PET-OMat-S (machine-learned potential) gives the (100) surface plane of PuRu2Si2 in I4/mmm (4.1 Å thick film) a surface energy of 2.24 J/m².
r2SCAN+D3(BJ) predicts that the (100) surface plane of BaMg2O3 in Immm (7.1 Å thick film) (remark: doubtful: it includes the strain energy of another functional's geometry) has a surface energy of 1.54 J/m².
PBEsol gives the (010) surface plane of BaSnS3 in Pnma (5.9 Å thick film) a surface energy of 0.52 J/m².
LDA gives the (100) surface plane of ZrCoSi3 in Cmmm (5.7 Å thick film) (remark: doubtful: it includes the strain energy of another functional's geometry) a surface energy of 2.21 J/m².
EAM (force field) gives the (11-20) surface plane of PdAu2 in R-3m (7.1 Å thick film) a surface energy of 1.31 J/m².
HSE06 gives the (11-20) surface plane of Ca2Ni3CuSi2 in P3m1 (7.9 Å thick film) (remark: doubtful: it includes the strain energy of another functional's geometry) a surface energy of 1.43 J/m².
HSE12s gives the (100) surface plane of Y2Rh2Zn in C2/c (14.3 Å thick film) (remark: doubtful: it includes the strain energy of another functional's geometry) a surface energy of 1.32 J/m².
PBEsol predicts that the (11-20) surface plane of InSnSb in R3m (6.3 Å thick film) has a surface energy of 0.37 J/m².
r²SCAN predicts that the (100) surface plane of LaPd7As2 in I4/mmm (8.3 Å thick film) has a surface energy of 1.11 J/m².
mBEEF predicts that the (100) surface of Sc2Au2Zn3 in C2/m (8.8 Å film) (remark: doubtful: it includes the strain energy of another functional's geometry) has a surface energy of 1.35 J/m².
HSE06 predicts that the (10-10) surface of YPd2Si in P63/mmc (7.3 Å film) (remark: doubtful: it includes the strain energy of another functional's geometry) has a surface energy of 1.70 J/m².
optB86b-vdW+SOC predicts that the (101) surface plane of Mg2TiAu3 in P4/mmm (6.0 Å thick film) (remark: doubtful: it includes the strain energy of another functional's geometry) has a surface energy of 1.43 J/m².
HSE06 predicts that the (100) surface of SrMgZnGa2 in I-4m2 (4.4 Å film) (remark: doubtful: it includes the strain energy of another functional's geometry) has a surface energy of 0.82 J/m².
SevenNet-l3i5 (machine-learned potential) predicts that the (110) surface plane of MgYPt2 in Fm-3m (4.7 Å thick film) has a surface energy of 0.86 J/m².
PBEsol gives the (110) surface plane of Co4Pt5Cu in P4/mmm (7.6 Å thick film) a surface energy of 2.50 J/m².
r²SCAN gives the (11-20) surface plane of BaMoF6 in R-3m (11.2 Å thick film) a surface energy of 0.10 J/m².